Calculated properties

Experiment gives LaOF (phase not stated) a density of 6.02 g/cm³. DFT (r2SCAN) gives LaOF (F-43m) a lattice constant a of 5.737 Å, a density of 6.119 g/cm³ and a mean distance to the nearest neighbour of 2.484 Å.

DFT (r2SCAN) predicts that half-Heusler GaPtTa has a lattice constant a of 6.020 Å, a density of 13.57 g/cm³, a mean distance to the nearest neighbour of 2.607 Å, a shortest distance from Pt to its first shell of neighbours of 2.607 Å and a longest distance from Pt to its first shell of neighbours of 2.607 Å.

DFT (r2SCAN) predicts that Ga2SSe2 (No. 109) has a lattice constant a of 7.006 Å, a lattice constant c of 11.27 Å, a density of 3.957 g/cm³ and a mean distance to the nearest neighbour of 2.306 Å.

hybrid DFT (HSE06) predicts that GaAl2InBAs5 (No. 8) (ε_biax = +3% in the (001) plane) has a lattice constant a of 21.28 Å, a lattice constant b of 4.037 Å, a lattice constant c of 5.456 Å, a density of 4.595 g/cm³, a mean distance to the nearest neighbour of 2.354 Å and a shortest distance from Al to its first shell of neighbours of 2.446 Å.

DFT (r2SCAN) predicts that Mo4IrPt3 (Amm2) has a lattice constant a of 2.735 Å, a lattice constant b of 8.931 Å, a lattice constant c of 9.833 Å, a density of 16.06 g/cm³ and a mean distance to the nearest neighbour of 2.724 Å.

r2SCAN+rVV10 predicts that SrPb2O2I2 (C2/m) (+1% biaxial strain in the (001) plane) has a lattice constant a of 13.55 Å, a lattice constant b of 4.143 Å, a lattice constant c of 8.715 Å, a density of 6.567 g/cm³, a mean distance to the nearest neighbour of 2.556 Å and a shortest distance from I to its first shell of neighbours of 3.244 Å.

DFT (r2SCAN) gives Cd3Hg2S4Te (Imm2) (-3% biaxial strain in the (100) plane) a lattice constant a of 4.160 Å, a lattice constant b of 4.426 Å, a lattice constant c of 28.87 Å, a density of 6.212 g/cm³, a mean distance to the nearest neighbour of 2.566 Å and a shortest distance from Hg to its first shell of neighbours of 2.556 Å.

DFT (r2SCAN) gives SnPbSe2 (No. 123) (ε_biax = -0.8% in the (001) plane) a lattice constant a of 4.283 Å, a lattice constant c of 6.110 Å, a density of 7.170 g/cm³, a mean distance to the nearest neighbour of 3.028 Å, a shortest distance from Pb to its first shell of neighbours of 3.028 Å and a longest distance from Pb to its first shell of neighbours of 3.055 Å.